First-principles data

compound & space group & system & theory & remark & result \\
\hline
ZnRuSbO$_6$ & P4$_2$nm & - & r2SCAN with spin–orbit coupling & - & magnetocrystalline anisotropy constant -1.90 MJ/m³; magnetic anisotropy energy (MAE) -1.2 meV per magnetic atom \\
Y$_7$BBr$_{12}$ & R$\bar{3}$ & - & r2SCAN+rVV10 & - & NN Y–B separation 2.53 Å; NN Y–Br separation 2.84 Å \\
wurtzite-stannite Cu$_2$HgSiSe$_4$ & - & neutral Vac$_{Si}$, Si-rich & r2SCAN meta-GGA & ends as Cu on Si's site beside a vacancy of Cu & total moment difference (final − initial) 0.0 μB \\
Ca$_5$Ge$_2$Bi & I4/mcm & - & r2SCAN meta-GGA & - & number of 6p electrons per bismuth atom in filled states 4.9; DOS-weighted average of E − E$_{VBM}$ over occupied Bi 6p states -2.50 eV \\
potassium copper palladium fluoride (KCuPd$_2$F$_8$) & P$\bar{1}$ & - & r2SCAN shifted to the HSE06 gap & - & index of refraction n for 589 nm light 1.79; absorption coefficient at 589 nm from direct transitions 14 per μm \\
6H-ZnS & P6$_3$mc & p-type conduction & HSE06 with spin–orbit coupling & - & Seebeck coefficient S at T = 600 K and doping concentration 1e+18 cm⁻³ 657 μV/K; Seebeck coefficient S at T = 600 K and doping concentration 1e+19 cm⁻³ 459 μV/K; Seebeck coefficient S at T = 600 K and doping concentration 1e+20 cm⁻³ 267 μV/K; Seebeck coefficient S at T = 600 K and doping concentration 1e+21 cm⁻³ 111 μV/K \\
Ba3YIr2O9 & P-3m1 & - & r2SCAN meta-GGA & - & electric field gradient V$_{zz}$ at Ir -0.78 ×10²¹ V/m²; EFG asymmetry parameter η at the Ir site 0.00; Ir quadrupolar coupling constant C$_Q$ (absolute value) 15.4 MHz; highest Ir NQR frequency 7.69 MHz \\
manganese gold carbide (Mn$_2$AuC) & R$\bar{3}$m & - & r2SCAN meta-GGA & - & Au quadrupolar coupling constant C$_Q$ (absolute value) 187 MHz; highest Au NQR frequency 93.6 MHz; electric field gradient V$_{zz}$ at C 0.26 ×10²¹ V/m² \\
wolframite-type MgMoO4 & P2/c & Nb on Mo's site, in the growth that favours it most & r2SCAN with HSE06 band edges & - & E$_f$(q = 0, E$_F$ = E$_{VBM}$) 1.84 eV; E$_f$(q = -1, E$_F$ = E$_{VBM}$) 2.97 eV \\
lutetium tungsten oxide (Lu$_2$WO$_6$) & P2$_1$2$_1$2$_1$ & Lu$_{W}$, at the defect's most favorable μ limit & r2SCAN with HSE06 band edges & further charges may be stable & midgap formation energy 3.81 eV \\
R$\bar{3}$m Sr$_3$P$_2$O$_8$(01$\bar{1}$2) grown on Fm$\bar{3}$m PbSe(110) & - & - & r2SCAN+rVV10 with HSE06 band edges & this method missed its lab check & conduction band offset ΔE$_c$ (positive if lower in PbSe) 4.00 eV \\
Ni3Pd2Cu & C2/m & - & r2SCAN with spin–orbit coupling & - & orbital moment per Cu atom for M ∥ [1 0 −0.11] 0.004 μB; orbital magnetic moment of copper with spins along the b axis 0.004 μB \\
NdZnSbO & P4/nmm & - & r2SCAN meta-GGA & - & Frohlich coupling strength for holes 1.01; binding energy E$_{pol}$ of a hole polaron 32 meV \\
strontium manganese molybdenum oxide (Sr$_2$MnMoO$_6$) & I4/m & - & r2SCAN+U & - & u$_{rms}$ of Sr along c at 298 K 0.091 Å; root mean square atomic displacement (Sr, ⊥ c, 298 K) 0.083 Å; u$_{rms}$ of Mn along c at 298 K 0.070 Å; root mean square atomic displacement (Mn, ⊥ c, 298 K) 0.056 Å; u$_{rms}$ of Mo along c at 298 K 0.057 Å; root mean square atomic displacement (Mo, ⊥ c, 298 K) 0.058 Å \\
double perovskite La$_2$MgGeO$_6$ & - & Ni$_{Mg}$, at the defect's most favorable μ limit & r2SCAN with HSE06 band edges & further charges may be stable & E$_f$(q = +1, E$_F$ = E$_{VBM}$) -1.65 eV; E$_f$(q = 0, E$_F$ = E$_{VBM}$) -0.04 eV \\
FePd4Cu & Cmmm & - & r2SCAN with spin–orbit coupling & - & magnetocrystalline anisotropy constant 0.19 MJ/m³ \\
Y2WO6 & P2/c & holes & r2SCAN with spin–orbit coupling & The holes are so heavy that they may hop rather than move in bands, which the calculation assumes & maximum power factor divided by relaxation time at 300 K 9.8 ×10¹⁰ W/(m K² s); maximum power factor divided by relaxation time at 600 K 13 ×10¹⁰ W/(m K² s); maximum power factor divided by relaxation time at 900 K 13 ×10¹⁰ W/(m K² s) \\
Y8AuSb3Te4 & R-3m & 197Au Mössbauer spectrum & r2SCAN+rVV10 & - & nuclear quadrupole splitting of Au -1.47 mm/s; electric field gradient V$_{zz}$ at Au -13.9 ×10²¹ V/m²; EFG asymmetry parameter η at the Au site 0.00 \\
Zr-Mn-Au compound ZrMnAu$_6$ & C2/m & - & r2SCAN with spin–orbit coupling & - & orbital moment per Mn atom for M ∥ [0.58 0 1] -0.002 μB; m$_{orb}$(Mn) for M ∥ [4 0 $\bar{1}$] -0.003 μB \\
HgH$_2$F$_3$ & P2$_1$/m & - & r2SCAN+rVV10 & - & electric field gradient V$_{zz}$ at Hg -26.6 ×10²¹ V/m²; EFG asymmetry parameter η at the Hg site 0.68; Hg quadrupolar coupling constant C$_Q$ (absolute value) 249 MHz; highest Hg NQR frequency 134 MHz \\
PtSn$_2$/AlN(10$\bar{1}$0) Schottky junction & - & - & r2SCAN meta-GGA & - & areal energy density of the interface 2.09 J/m2 \\
Zr-Ir-Zn compound Zr$_3$Ir$_2$Zn & Pmma & - & r2SCAN meta-GGA & - & electric field gradient V$_{zz}$ at Ir -18.8 ×10²¹ V/m²; EFG asymmetry parameter η at the Ir site 0.66; Ir quadrupolar coupling constant C$_Q$ (absolute value) 370 MHz; highest Ir NQR frequency 198 MHz \\
zirconium selenide (ZrSe$_2$) & P6$_3$mc & - & r2SCAN with spin–orbit coupling & The undoped crystal's own electrons and holes change the coefficient by 10 μV/K or more up to 10¹⁸ per cm³ at 600 K and up to 10¹⁹ at 900 K, and the second set's often at heavier doping and lower temperature too. Those values hang on the gap, and on giving electrons and holes the same relaxation time. r2SCAN usually makes a gap too narrow. HSE06 gives these bands a gap of 0.92 eV & thermopower of the undoped material at 300 K assuming DOS-proportional scattering 931 μV/K \\
Nb$_2$P$_4$O$_{15}$ & P2$_1$ & W$_{Nb}$, on the 2a site, fractional coordinates 0.22, 0.98, 0.9 & r2SCAN with HSE06 band edges & further charges may be stable & E$_{ZPL}$ (hole capture, initial charge 0) 3.66 eV; lattice reorganization energy λ (h⁺ capture, initial q = 0) 0.96 eV; average phonon energy for hole capture in charge state 0 114 meV; Huang–Rhys factor (lower bound) for hole capture in the 0 charge state 8.4; classical NMP hole-capture barrier (initial charge state 0) 1.91 eV; peak emission energy E$_{em}$ for hole capture at charge 0 (if radiative) 2.70 eV \\